DFT results

According to r²SCAN, the cerium nickel oxide CeNiO3 in R-3c has a largest on-site spin moment of 1.537 Bohr magnetons.
At the rVV10 level, the lithium scandium nickel germanide LiScNiGe in F-43m (lattice parameters set to LiScNiSi values) shows a largest on-site spin moment of 0.000 Bohr magnetons.
At the TM level, the Mg-Y-Au-Ga compound MgYAuGa in F-43m (under uniaxial strain of -1% in the [110] direction) shows a cell volume per atom of 19.9 Å³ per atom.
According to SevenNet-0 (machine-learned potential), the titanium indium nitride Ti7InN2 in Fm-3m (remark: without LO-TO splitting) has a top zone-centre optical mode of 456 cm^-1.
According to TASK, the magnesium mercury zinc selenide MgHgZnSe3 in Cm has a direction-averaged hole mass m_h (harmonic mean) of 0.420 mₑ.
According to PET-MAD-S 1.6 (machine-learned potential), Ti3Mo3Ge2Si in P-62m (under uniaxial strain of -1% in the [0001] direction) has a lowest ω_opt(Γ) (< 0 if imaginary) of 130.9 cm^-1.
At the r²SCAN level, RbBiSTe in R3m shows a cell parameter a of 4.371 Å, a unit-cell parameter c of 24.46 Å, a density of 5.589 g cm⁻³ and an average nearest-neighbor distance ⟨d_NN⟩ of 3.068 Å.
According to r2SCAN+D3(BJ), the rubidium sodium lithium hydride Rb2Na3LiH6 in C2 has a cell volume per atom of 16.6 Å³ per atom.
According to PET-OMat-S (machine-learned potential), Sc3Ru3BP2 in P-62m has a cell volume per atom of 14.2 Å³ per atom.
At the PBEsol level, CsAcOSe in R3m shows an average electron effective mass of 0.35 mₑ.
At the HSE06 level, Rb2TiCl4Br2 in I4/mmm (biaxially strained by +0.8% in the (001) plane) shows a cell parameter a of 7.378 Å, a unit-cell parameter c of 10.34 Å, a density of 3.070 g cm⁻³, an average nearest-neighbor distance ⟨d_NN⟩ of 2.676 Å, a smallest first-neighbour distance of chlorine of 2.334 Å and a largest Cl–ligand distance in the first coordination shell of 2.334 Å.
At the Stillinger-Weber (force field) level, Cd2Zn2S3Se in Cmm2 shows a B_0 of 69 GPa.
According to LDA, Ca2SnSe2S in Imm2 has a transverse acoustic velocity v_T in polycrystalline form of 2.811 km/s and a Θ_D (elastic) of 320.8 K.
According to PBEsol, Ta2WO8 in Cm (remark: without LO-TO splitting) has a top zone-centre optical mode of 981 cm^-1.
At the r2SCAN+rVV10 level, SnWPt2S4Se4 in C2/m (remark: doubtful: the cell and its end members may not have kept one structure) shows a mixing energy relative to SnPtS2Se2 and WPtS2Se2 in the P-3m1 structure of -9.212 meV/atom.
At the SOGGA level, the indium phosphide InP in I4/m (at 1 GPa) shows a density of states within about 0.2 eV of the Fermi energy of 0.376 states/eV per atom.
At the r²SCAN level, chalcopyrite CuAlS2 (under uniaxial strain of +3% in the [001] direction) shows a strain energy E_s of 3.485 meV/atom and a uniaxial stress σ (positive in tension) of 2.100 GPa.
At the PBEsol+D3 level, Hg2GeSiAs4 in I-4 shows a cell volume per atom of 23.9 Å³ per atom.
At the PET-OMat-S+D3(BJ) (machine-learned potential) level, YAgSe2 in P2/m shows a B_0 of 51 GPa.
At the BLYP level, MgHgF4 in P4/mmm shows a cell volume per atom of 12.8 Å³ per atom.
According to PET-OMat-S+D3(BJ) (machine-learned potential), MgGa2Se4 in R-3m has a cell volume per atom of 24.1 Å³ per atom.
According to PBEsol+D3(BJ)-ATM, KRbNaInF6 in F-43m has a computed minimum direct energy gap of 5.562 eV.
At the PBEsol level, the Ni-Sn compound NiSn in P63/mmc (lattice parameters set to AuSn values) shows a density of states within about 0.2 eV of the Fermi energy of 0.788 states/eV per atom, a ⟨v_F⟩ of 5.162 10⁵ m/s and a largest on-site spin moment of 0.000 Bohr magnetons.
According to r²SCAN, TiMo5Al2C4 in P3m1 (on the lattice of TiNb5Al2C4) has a density of states within about 0.4 eV of the Fermi energy of 0.692 states/eV per atom.